Calculated properties

## HCOOH* dissociating to CHOH* + O* on Rh(111) at 2.5 Me-amd/nm², 1.57 nm² cell, Me-amd: N,N'-dimethylacetamidinate
r2SCAN+rVV10//rev-vdW-DF2 results
remark: the same calculation in rev-vdW-DF2 missed its lab check on clean surfaces' barriers; the barrier may be too high, as the path starts above the reactants' lowest state; the slab's lower magnetic state isn't used
barrier height from the adsorbed reactant to the transition state: 0.96 eV
activation barrier for the back reaction starting from separately adsorbed products: 0.91 eV

## the reaction Al(C2H5)F2* → AlF2* + C2H5* on Al-terminated Ni2Al3(10-11)
optB88-vdW//rev-vdW-DF2 results
remark: the same calculation in rev-vdW-DF2 missed its lab check
barrier height from the adsorbed reactant to the transition state: 0.57 eV
transition-state energy referenced to the vapor-phase reactant: -1.91 eV

## the reaction Ni(CH3N(CH3)CH2CHN(CH3)CH3)Cl2* → NiCl2* + CH3N(CH3)CH2CHN(CH3)CH3* on Ni/Si-terminated NiSi(010) (axes b < a < c)
optB88-vdW//rev-vdW-DF2 results
remark: the same calculation in rev-vdW-DF2 missed its lab check; further bonds break past the saddle
barrier height from the adsorbed reactant to the transition state: 0.14 eV

## the reaction CF2O* → CF2* + O* on Ir(100)
r2SCAN+rVV10//rev-vdW-DF2 results
remark: the same calculation in rev-vdW-DF2 missed its lab check
barrier height from the adsorbed reactant to the transition state: 0.52 eV
transition-state energy referenced to the vapor-phase reactant: -0.37 eV

## reaction SiN(C(CH3)(NCH(CH3)2))(CH(CH3)2)* → iPr-amd* + Si* on Co/Si-terminated CoSi2(110), iPr-amd: N,N'-diisopropylacetamidinate
rev-vdW-DF2 results
remark: this method missed its lab check
barrier height from the adsorbed reactant to the transition state: 0.93 eV

## reaction Al(CH3CH(CH2)CH3)3Cl* → Al(CH3CH(CH2)CH3)3* + Cl* on Al/Cu-terminated η2-CuAl(001) (axes b < c < a)
RPBE//rev-vdW-DF2 results
barrier height from the adsorbed reactant to the transition state: 0.58 eV

## surface reaction Ti(C6H6)2(NH3)_ads → Ti(C6H6)2_ads + NH3_ads at the N/Ti-terminated (100) surface of TiN
RPBE//rev-vdW-DF2 results
remark: the top lies below the separated reactants or products
barrier height from the adsorbed reactant to the transition state: -0.04 eV

## reaction Cu(hfac)2* → Cu(CF3C(O)CC(CF3)O)(hfac)* + H* on Al-terminated θ-CuAl2(001) precovered with 2.7 C2H5 per nm², 1.83 nm² cell, hfac: hexafluoroacetylacetonate
RPBE//rev-vdW-DF2 results
remark: the surface itself rearranges; it may split as it lands; a lower path, on which other bonds change too, may exist; further bonds break past the saddle
barrier height from the adsorbed reactant to the transition state: 3.09 eV